| formula | space group | system | functional | remark | result |
|---|---|---|---|---|---|
| BaSrTi2O6 | P4/mmm | -1% uniaxial strain along [001] | GGA-PBE | - | energy relative to the unstrained structure 0.986 meV per atom; uniaxial stress (tension positive) -2.568 GPa |
| GaAl3O6 | R-3, No. 148 | (0001) in-plane biaxial strain of +2% | GGA-PBEsol | - | energy relative to the unstrained structure 11.04 meV per atom; mean biaxial stress (tension positive) 9.441 GPa |
| K5CuSe3 | P-62m, No. 189 | (0001) in-plane biaxial strain of -0.75% | PET-OMat-S (machine-learned potential) | - | energy relative to the unstrained structure 0.627 meV per atom; mean biaxial stress (tension positive) -0.376 GPa |
| InGa3Sb4 | Pm | -1.5% uniaxial strain along [001] | GGA-PBE | - | energy relative to the unstrained structure 1.460 meV per atom; uniaxial stress (tension positive) -0.918 GPa |
| K2PdC2 | P-3m1, No. 164 | (10-10) in-plane biaxial strain of -2.25% | r²SCAN | - | energy relative to the unstrained structure 12.68 meV per atom; mean biaxial stress (tension positive) -3.442 GPa |
| RuCo2NiSi8 | P2/m, No. 10 | (100) in-plane biaxial strain of -1.2% | GFN1-xTB (tight binding) | - | energy relative to the unstrained structure 1.729 meV per atom; mean biaxial stress (tension positive) -1.351 GPa |
| Bi2SSeTe | - | two-dimensional (2D) nanosheet, biaxial in-plane strain ε = +1.5% | PET-OMat-S (machine-learned potential) | - | energy relative to the unstrained structure 2.891 meV per atom; average in-plane stress (tensile positive) 0.969 N/m |
| Zr3TiPt4Si4 | Pm | +2% biaxial strain in the (001) plane | PET-MAD-S 1.6 (machine-learned potential) | - | energy relative to the unstrained structure 11.37 meV per atom; mean biaxial stress (tension positive) 5.568 GPa |
| rutile TiO2 | P42/mnm | -3% biaxial strain in the (001) plane | Buckingham (force field) | - | energy relative to the unstrained structure 27.66 meV per atom; mean biaxial stress (tension positive) -15.24 GPa |
| Hf3CoPd2Ge3 | Amm2, No. 38 | +0.75% shear deformation between [010] and [100] | PET-OMat-S (machine-learned potential) | - | energy relative to the unstrained structure 0.247 meV per atom; shearing stress (τ) 0.634 GPa |
| In4P3As | R-3m | -1.6% biaxial strain in the (10-10) plane | MACE-MPA-0 (machine-learned potential) | - | energy relative to the unstrained structure 4.189 meV per atom; mean biaxial stress (tension positive) -1.978 GPa |
| MnFe2Ni | P4/mmm, No. 123 | -2% uniaxial deformation along [001] | MEAM (force field) | - | energy relative to the unstrained structure 1.127 meV per atom; uniaxial stress (tension positive) -1.461 GPa |
| Pt3NiSi4 | Pm, No. 6 | (010) in-plane biaxial strain of -2% | PET-OMat-S (machine-learned potential) | - | energy relative to the unstrained structure 7.248 meV per atom; mean biaxial stress (tension positive) -3.995 GPa |
| Cu3HgC | Pm-3m, No. 221 | (001) in-plane biaxial strain of -2.4% | MACE-MPA-0 (machine-learned potential) | - | energy relative to the unstrained structure 10.53 meV per atom; mean biaxial stress (tension positive) -5.858 GPa |
| WMoS4 | - | two-dimensional (2D) nanosheet, in-plane uniaxial ε = +1%, ⊥ shortest lattice translation | Stillinger-Weber (force field) | - | energy relative to the unstrained structure 0.980 meV per atom; uniaxial stress (tension positive) 1.092 N/m |
| Sr2AlTaO6 | P4/mmm | +0.5% uniaxial strain along [100] | PET-MAD-S 1.6 (machine-learned potential) | - | energy relative to the unstrained structure 0.285 meV per atom; uniaxial stress (tension positive) 1.524 GPa |
| cubic CdS | F-43m, No. 216 | +3% uniaxial deformation along [001] | PET-OMAD-S (machine-learned potential) | - | energy relative to the unstrained structure 2.004 meV per atom; uniaxial stress (tension positive) 0.900 GPa |
| TiVCl6 | P-31m, No. 162 | +0.8% uniaxial deformation along [0001] | PBE+D3(BJ) | doubtful | energy relative to the unstrained structure 0.308 meV per atom |
| Al3PAs2 | P3m1, No. 156 | (11-20) in-plane biaxial strain of +0.5% | GFN1-xTB (tight binding) | - | energy relative to the unstrained structure 0.436 meV per atom; mean biaxial stress (tension positive) 0.638 GPa |
| IrCo2 | Immm, No. 71 | (010) in-plane biaxial strain of +4.5% | PET-OMat-S (machine-learned potential) | - | energy relative to the unstrained structure 34.24 meV per atom; mean biaxial stress (tension positive) 9.274 GPa |
| Sn2GeSiO8 | C2, No. 5 | +3% uniaxial deformation along [100] | MACE-MPA-0 (machine-learned potential) | - | energy relative to the unstrained structure 1.311 meV per atom; uniaxial stress (tension positive) 0.798 GPa |
| orthorhombic tridymite (SiO2) | C2221, No. 20 | +2.25% shear deformation between [001] and [010] | non-SCC DFTB (tight binding) | - | energy relative to the unstrained structure 0.713 meV per atom; shearing stress (τ) 0.726 GPa |
| LuAuGe | P63mc, No. 186 | +0.75% uniaxial deformation along [11-20] | GGA-PBE | - | energy relative to the unstrained structure 0.307 meV per atom; uniaxial stress (tension positive) 0.705 GPa |
| spinel ZnIn2O4 | Fd-3m, No. 227 | (001) in-plane biaxial strain of -0.5% | MACE-MPA-0 (machine-learned potential) | - | energy relative to the unstrained structure 0.379 meV per atom; mean biaxial stress (tension positive) -0.923 GPa |
| In2PAs | Cm, No. 8 | +1.6% biaxial (001) strain at constant perpendicular cell length | GGA-PBEsol | - | energy relative to the unstrained structure 5.866 meV per atom; mean biaxial stress (tension positive) 2.159 GPa |
| Pb9TiO11 | P4, No. 75 | -2.25% biaxial (001) strain at constant perpendicular cell length | PET-OMat-S+D3(BJ) (machine-learned potential) | - | energy relative to the unstrained structure 8.890 meV per atom; mean biaxial stress (tension positive) -3.661 GPa |
| PtCu3As2 | P-4m2, No. 115 | +3% shear deformation between [001] and [110] | MACE-MPA-0 (machine-learned potential) | - | energy relative to the unstrained structure -0.005 meV per atom; shearing stress (τ) -0.072 GPa |
| Cd8S4Se3Te | Pm, No. 6 | +2% [001] uniaxial strain, lateral dimensions fixed | GGA-PBE | - | energy relative to the unstrained structure 2.712 meV per atom; uniaxial stress (tension positive) 1.510 GPa |
| MgZnO2 | Pmmn, No. 59 | (010) in-plane biaxial strain of +2% | GGA-PBEsol | - | energy relative to the unstrained structure 5.931 meV per atom; mean biaxial stress (tension positive) 4.973 GPa |
| In3Al2P5 | I-4m2, No. 119 | (001) in-plane biaxial strain of -1% | GFN1-xTB (tight binding) | - | energy relative to the unstrained structure 1.229 meV per atom; mean biaxial stress (tension positive) -0.814 GPa |
| Mn4Ni3Pd | Im-3m, No. 229 | (111) in-plane biaxial strain of +3% | LDA | doubtful | energy relative to the unstrained structure 23.71 meV per atom |
| VSSe | - | sheet, +0.5% biaxial strain in its plane | LDA | doubtful | energy relative to the unstrained structure 0.510 meV per atom; average in-plane stress (tensile positive) 0.481 N/m |